PdNi2 in P-3m1; PBE (remark: doubtful); average DOS within approximately ±0.2 eV of the Fermi level: 1.693 states/eV per atom
HfSiO$_4$(110) surface in I4$_1$/amd, No. 141, 9.4 Å thick film; PBE; E$_{surf}$: 1.18 J/m^2
B20 NiSi(001) surface in P2$_1$3, No. 198, 6.8 Å thick film; PET-OMAD-S (machine-learned potential); E$_{surf}$: 1.02 J/m^2
wolframite-type NbScO$_4$(001) surface, 10.1 Å thick film; PBEsol; VBM depth below vacuum: 6.78 eV
kesterite ZnCu$_2$GeTe$_4$, neutral Ar interstitial defect ($\mathrm{Ar_{i}}$), 40-atom supercell at +0.8% equibiaxial strain parallel to (001), pure elements as reservoirs; LDA (remark: doubtful: it includes the strain energy of another functional's geometry); formation enthalpy: 2.74 eV
Al$_3$In$_2$ScN$_6$(10-10) surface in P31m, No. 157, 14.8 Å thick film; PBE; calculated band-gap energy: 1.72 eV
Si$_2$CGe(11-20) surface in P3m1, No. 156, 6.9 Å thick film; LDA (remark: doubtful: it includes the strain energy of another functional's geometry); E$_{surf}$: 0.67 J/m^2
B3 AlP; HSE06; calculated smallest direct gap: 4.372 eV [observed: smallest direct gap 3.62 eV (zincblende, 300 K, excitonic gap, photoluminescence)]
MoWSSe3 in P3m1, Br substituting for Se (site 3 of 3), 1 in 12; PBE+D3(BJ); substitution energy E$_{sub}$: 0.98 eV
Ni$_3$Pt$_2$Co in C2/m, No. 12; PBE; E$_{form}$: -0.05 eV atom⁻¹
hexagonal perovskite MgCsCl$_3$, neutral Cs self-interstitial ($\mathrm{Cs_{i}}$), supercell size: 30 atoms, reference: pure elements; PBE+D3(BJ) (remark: doubtful: it includes the strain energy of another functional's geometry); formation enthalpy: 2.16 eV
Hg$_2$Cd$_2$Cl$_3$I$_5$ in Pmm2, No. 25, neutral I self-interstitial ($\mathrm{I_{i}}$), calculated in a cell of 24 atoms; PBE+D3(BJ) (remark: doubtful); total spin moment m$_s$ of the cell: 0.334 μ_B; largest atomic spin magnetic moment: 0.121 μ_B